First-principles data

According to r²SCAN, a substitutional phosphorus impurity (P_{Nb}) in bcc niobium (remark: the same calculation in PBEsol missed its lab check) has an isotropic elastic dipole (positive for lattice expansion) of -7.8 eV.
According to DD-r2SCAN, germanium at the zinc position (Ge_{Zn}) in zincblende zinc telluride (in its lowest form at each charge) (remark: not checked against measurements) has a triply degenerate eigenvalue of the elastic dipole tensor (q = +2, E_F = E_v, > 0 for dilatation of the crystal) of 4.7 eV.